Simulation summary

Crystal  Space group  Case  Functional  Remark  Result
amorphous mixed oxide of indium, gallium and zinc in the atomic proportions 5:1:3  -  O atom (bonded to 2 In and 1 Zn; 2.51 Å from the defect) at interstitial H (charge -1; as H on metal; nearest metals In at 1.8 Å, In at 1.9 Å, Zn at 2.7 Å, Zn at 3.4 Å and In at 3.4 Å)  r2SCAN meta-GGA  not checked against measurements; a learned potential made the glass; usually not the lowest form at this charge; includes a lasting rearrangement of the glass; without the cell's charged background, about 0.2 eV higher per unit of positive charge; with the core hole its sign may differ  initial-state O 1s binding-energy shift (relative to its element's mean in the defect-free film) -0.40 eV; initial-state O 1s binding-energy shift (relative to the same atom without the defect) -0.28 eV
Ni2Si  Pnma  Co2Si-type, b < a < c, uniaxial tension along [100], all other stress components relaxed  RPBE  -  true tensile stress (at 7.5% tensile strain) 3.06 GPa; true tensile stress (at 10% tensile strain) 2.38 GPa
reaction Al(CH3CH(CH2)CH3)* → Al* + CH3CH(CH2)CH3* on Al-terminated D023-ZrAl3(110)  -  -  harmonic transition-state theory on rev-vdW-DF2  this method missed its lab check on barriers  log10 of the forward rate constant in s⁻¹ (200 °C) 3.9; log10 of the forward rate constant in s⁻¹ (300 °C) 5.4; log10 of the forward rate constant in s⁻¹ (400 °C) 6.5; log10 of the backward rate constant in s⁻¹ (300 °C, per site at unit coverages) 5.6
saddle point for the gas-phase RuOF4 + H2S → Ru(OH)(SH)F4 addition  -  on the S = 0 spin surface  ωB97X-D3(BJ)  spin-contaminated  magnitude of the imaginary frequency 1191 cm-1; total Hirshfeld charge on the first reactant's atoms -0.21 e; magnitude of the net spin population on the first reactant's atoms 0.00
the reaction SiCl3OC(CH3)(CHC(CH3)(O))* → SiCl2OC(CH3)(CHC(CH3)(O))* + Cl* on Sc/Si-terminated ScSi(010) (axes c < a < b)  -  -  harmonic transition-state theory on optB88-vdW//rev-vdW-DF2  the same calculation in rev-vdW-DF2 missed its lab check on barriers; it probably has a faster way to split  log10 of the backward rate constant in s⁻¹ (300 °C, per site at unit coverages) -9.3; log10 of the reaction probability per collision from the gas (300 °C) 0.0
RhAl  Pm-3m  vacancy-assisted Ag migration, substituting for Rh, as a complex with a vacant Rh site  PBEsol on r2SCAN geometries  not checked against measurements  solute-vacancy binding energy (positive if they attract) 0.16 eV
amorphous mixed oxide of indium, gallium and zinc in the atomic proportions 1:2:1  -  O atom (bonded to 1 In, 1 Ga and 1 Zn; 2.90 Å from the defect) at an O vacancy holding one H (charge -1; as H on metal; the missing O was bonded to 1 In and 2 Ga; nearest metals Ga at 1.7 Å, Ga at 2.1 Å, Ga at 2.5 Å, In at 3.2 Å and In at 3.4 Å)  LAK on r2SCAN geometries  such values missed their lab check; a learned potential made the glass; metals trap two of the electrons, and in HSE06 such forms are almost never as stable as charge +1; includes a lasting rearrangement of the glass  quadrupole coupling C_Q of ¹⁷O -3.59 MHz
Pb2ZrTiO6  R3m  Cr on Pb's site, on the 3a site with 9 O neighbours at a mean 2.77 Å, with the pure elements as reservoirs  r2SCAN with HSE06 band edges  a lower state may be missing; not checked against measurements  formation energy with Fermi level in mid gap -0.46 eV; most stable charge with Fermi level in mid gap 1 e
α-GaN  -  Ca–Cd defect pair (Ca_{Ga}–Cd_{Ga}), q = -1, S = 1/2, approximate Cs symmetry  DD-PBE0 on HSE06 geometries  -  net spin on all the Ca atoms 0.03 electrons; net spin on all the Cd atoms 0.02 electrons; net spin on all the Ga atoms -0.01 electrons; net spin on all the N atoms 0.96 electrons
polar o-Hf0.5Zr0.5O2 with 12.5% of the cations replaced by Ga and 3.12% of the O sites left vacant as compensation  -  (001) film, 0% biaxial strain, Hf14Zr14Ga4O62 SQS cell, homogeneous polarization switching via Pbcm with O crossing the cation planes  r2SCAN+rVV10  not checked against measurements; includes an atom's hop to another site  switching barrier 147.4 meV per formula unit; energy of the reversed state relative to the start, with the dopants left in place 18.2 meV per formula unit; spontaneous polarization (half the charge switched along c) 76.3 μC/cm²
one Ti adatom on 4H-polytype SiC(0001) with every top Si capped by one H  -  surface reaction allowed  r2SCAN+rVV10  this method missed its lab check; it reacts with the surface, and a lower structure may well be missing  binding energy against the free atom (positive if bound) 2.04 eV
zinc-blende GaAs  F-43m  interstitial Pt, neutral, 1e20 defects/cm³  PBEsol (partly with r2SCAN force constants) + T-matrix and Boltzmann transport  the same calculation in r2SCAN missed its lab check; rough, as an atom is too loosely held to be harmonic  lattice thermal conductivity at 300 K (with only the defect's force-constant change, as if it had no mass) 14.6 W/(m K)
transition state of the gas-phase protolysis Rh(CH2CHCHCH2)Cp + HCl → Rh(CH2CHCHCH2)Cl + CpH  -  on the S = 0 spin surface  ωB97X-D3(BJ)  -  magnitude of the imaginary frequency 67 cm-1; total Hirshfeld charge on the first reactant's atoms -0.01 e
calcium and tin co-doped AlN, rocksalt phase, at 12.5% and 12.5% of the cation sites, respectively  -  unstressed, disorder represented by a single Al36Ca6Sn6N48 quasirandom cell  DFT (PBEsol)  the same calculation in HSE06 missed its lab check  theoretical band gap (counting any defect levels) 2.0 eV
a-SiO2 on a-InGaZnO4 (model 2)  -  In atom (bonded to 4 O at 2.10 to 2.12 Å and 1 N at 2.13 Å; bonded to the added N; 0.1 Å into the amorphous InGaZnO4 from the interface) at an O vacancy with added N (charge -1; 1.7 Å into the amorphous SiO2 from the interface) in a stack  PBEsol ΔSCF on HSE06 geometries  atoms' shifts narrowly missed their lab check; one small model of the interface  core-level In 3d binding-energy shift (relative to the same atom without the defect) -0.33 eV; initial-state part of the In 3d shift (relative to the same atom without the defect) -0.26 eV; final-state (screening) part of the In 3d shift (relative to the same atom without the defect) -0.07 eV
gaseous GeF(hmds)  -  name: (bis(trimethylsilyl)amido)fluorogermanium  G0W0@ωB97X-D3(BJ)//ωB97X-D3(BJ)  -  binding energy of occupied level 7 (counted from the highest, with levels of like energy grouped) 13.2 eV; binding energy of occupied level 8 (counted from the highest, with levels of like energy grouped) 13.2 eV; binding energy of occupied level 9 (counted from the highest, with levels of like energy grouped) 13.3 eV; binding energy of occupied level 10 (counted from the highest, with levels of like energy grouped) 13.6 eV; binding energy of occupied level 11 (counted from the highest, with levels of like energy grouped) 13.8 eV; binding energy of occupied level 12 (counted from the highest, with levels of like energy grouped) 14.0 eV